Calculated properties

crystal & space group & case & functional & remark & result \\
\hline
Si & - & substitutional Se atom adjacent to a substitutional Pt atom (Se$_{\mathrm{Si}}$–Pt$_{\mathrm{Si}}$), charge +1, spin 1/2, about C1 symmetry, nucleus: Si with 4 Si at 2.35 to 2.36 Å, 3.87 Å from the atom with the most spin & DFT-HSE06 & sensitive to the k-mesh & atomic spin population (Voronoi partitioning) 0.046 electrons; PAW-sphere s spin population of the atom 0.004 electrons; p-orbital spin population in the atom's PAW sphere 0.013 electrons; integrated d spin density inside the atomic PAW sphere 0.003 electrons \\
monoclinic HfO$_{2}$ & P2$_{1}$/c, monoclinic & Zr substituting for Hf adjacent to W substituting for Hf (Zr$_{\mathrm{Hf}}$–W$_{\mathrm{Hf}}$), charge +1, spin 1/2, about C1 symmetry, nucleus: O with 1 W at 1.95 Å and 2 Hf at 2.12 to 2.21 Å, 1.95 Å from the atom with the most spin & r²SCAN on HSE06 geometries & - & C$_{Q}$(¹⁷O) -2.62 MHz; atomic spin population (Voronoi partitioning) 0.034 electrons \\
MoO$_{2}$Cl$_{2}$ on C-type (bixbyite) Y$_{2}$O$_{3}$(111) after fluorination to 9.3 F per square nanometre & - & coverage 0.52 per nm², intact & RPBE-D3//r²SCAN+rVV10 & not checked against measurements; one of several forms of this termination & adsorption energy E$_{ads}$ (negative = exothermic) -1.50 eV \\
conversion of adsorbed HCOOH to adsorbed COOH plus adsorbed hydrogen on Ru(10$\bar{1}$5) covered beforehand by 1.2 DMBD per nm² & - & 1.69 nm² cell, dmbd: 2,3-dimethylbutadiene & optB88-vdW//rev-vdW-DF2 & the same calculation in rev-vdW-DF2 missed its lab check on clean surfaces' barriers & reverse activation energy relative to the separately adsorbed products 1.06 eV \\
clean Ir(111) surface & - & F atom (bonded to Ta, and to Ir of the surface; one of 2 alike) of intact adsorbed TaF5, coverage 0.98 per nm² & r²SCAN on r²SCAN+rVV10 geometries & - & ground-state partial charge on F from Bader analysis -0.68 e; Bader charge of F with the core hole (hole charge included) -0.03 e; gain in QTAIM electron population of the adsorbate due to the core hole (exaggerates the charge transfer) 0.46 \\
wurtzite AlN & P63mc & Fe on Al's site, charge -1, spin 2, about Cs symmetry, nucleus: N with 3 Al at 1.84 Å and 1 Fe at 2.08 Å, 2.08 Å from the atom with the most spin & r²SCAN on HSE06 geometries & - & ¹⁴N NQCC -0.30 MHz; atomic spin population (Voronoi partitioning) 0.070 electrons \\
reaction AlH(CH3)2* → AlH(CH3)* + CH3* on Al/Ni-terminated NiAl(110) precovered with 3.0 (EtCp) per nm² & - & 1.64 nm² cell & r²SCAN+rVV10//rev-vdW-DF2 & this method puts whole depositions too far uphill; an adsorbed state may be short-lived & ΔE$_{r}$ (each adsorbed species calculated separately) 0.22 eV \\
clean rutile SnO$_{2}$(110) surface & - & recoil ejection of O from the surface, kick 50° from the outward normal at a random open azimuth to the O atom, which has 2 O-Sn bonds to the surface and is outermost, 1.29 nm² cell at 0 K, one trajectory after a recoil of 7.515 eV & r²SCAN molecular dynamics & - & strongest attractive force pulling the oxygen atom back towards the surface 3.18 eV/Å; height gained by the oxygen atom at the force maximum 0.63 Å; exit angle relative to the surface normal as the oxygen breaks free 68 °; in-plane kinetic energy of O on leaving the surface 1.25 eV; slab kinetic energy as the O atom clears the surface 0.59 eV; max. displacement in the slab as the O gets clear 0.28 Å \\